First-principles data

- Ta3P5 (Cmcm, #63), +3% (010) biaxial strain, out-of-plane dimension fixed: PET-MAD-S 1.6 (machine-learned potential) (remark: without LO-TO splitting) highest Γ-point phonon frequency 434 cm⁻¹
- Al2C (P6_3/mmc, #194): HISS (remark: without LO-TO splitting) highest Γ-point phonon frequency 727 cm⁻¹